| Formula | Symmetry | Case | Functional | Remark | Result |
|---|---|---|---|---|---|
| Rh2Si | No. 62 | Si-rich by 0.2 at.% | r²SCAN + dilute-defect thermodynamics | this method missed its lab check on diffusion in compounds | effective activation energy at 300 °C of diffusion by the Rh vacancy, formation plus migration (along c) 2.05 eV; effective activation energy at 300 °C of diffusion by the Si antisite-vacancy pair, formation plus migration (along c) 1.44 eV; effective activation energy at 300 °C of diffusion by the Rh interstitial, formation plus migration (along c) 5.60 eV; effective activation energy at 300 °C of diffusion by the Si interstitial, formation plus migration (along c) 3.22 eV |
| RhSi | Pnma | 0.2 at.% excess Si | RPBE + dilute-defect thermodynamics | the same calculation in r2SCAN missed its lab check on diffusion in compounds; a lower path may exist | effective activation energy at 300 °C of diffusion by the Rh vacancy, formation plus migration (along c) 3.66 eV; effective activation energy at 300 °C of diffusion by the Rh antisite-vacancy pair, formation plus migration (along c) 9.92 eV; effective activation energy at 300 °C of diffusion by the Si antisite-vacancy pair, formation plus migration (along c) 2.71 eV; effective activation energy at 300 °C of diffusion by the divacancy, formation plus migration (along c) 5.03 eV; effective activation energy at 300 °C of diffusion by the Rh interstitial, formation plus migration (along c) 6.17 eV |